DFT results

Q: What does HSE06 hybrid DFT give for tetragonal Na₂ZnSiTe₄ (I4̄) (remark: doubtful: it relaxed to a cell whose proportions differ from the given one's by over 8%)?
A: The calculated energy gap is 2.55 eV.

Q: What does BLYP give for RuNi3Pt2 (P3m1)?
A: The total magnetic moment per atom is 0.29 μB/atom.

Q: What does rev-vdW-DF2 give for tetragonal NbFe₂Ni₅ (I4/mmm)?
A: The density of states within about 0.2 eV of the Fermi energy is 0.889 states/eV per atom, the spin polarization ratio near the Fermi energy is -63.10 % and the largest atomic spin magnetic moment is 2.234 μ_B.

Task: estimate the r2SCAN meta-GGA result for monoclinic Pb₂LaNbO₆ (C2/m).
Answer: calculated lowest direct bandgap 2.453 eV